DFT results

YZr2Ni (P4mm, tetragonal) was studied in DFT-r2SCAN, where its absorption of a small sphere in water (400 to 700 nm) equals 17 μm²/μm³ and its absorption of a small sphere in water (700 to 1350 nm) equals 3.9 μm²/μm³. Ba2RhGa2 (C2/m, monoclinic) was studied in DFT-r2SCAN, where its absorption of a small sphere in water (400 to 700 nm) equals 24 μm²/μm³ and its absorption of a small sphere in water (700 to 1350 nm) equals 6.4 μm²/μm³.